Computed values

We ran DFT (PBEsol) on SiGeN₂O (space group P2₁) and found that its GH is 74.50 GPa, its aggregate Young's modulus Y (VRH) is 177.0 GPa and its enthalpy of mixing ΔH_mix from the Cmc21 end members Si₂N₂O and Ge₂N₂O is 2.530 meV atom⁻¹.
When In₂Ga₄Al₆As₃P₉ (space group P1) is calculated with GFN1-xTB (tight binding), the GH is 30.60 GPa, the aggregate Young's modulus Y (VRH) is 79.93 GPa, the Γ-point frequency of the computational cell's topmost phonon branch is 403.8 cm⁻¹, the νH is 0.306, the empirical-model Hv is 4.621 GPa and the isotropic aggregate VP is 5.512 km s⁻¹.